Computed values

compound  space group  functional  remark  highest zone-center phonon frequency [cm⁻¹]
Nb3Te4  #176  PET-MAD-S 1.6 (machine-learned potential)  without LO-TO splitting  243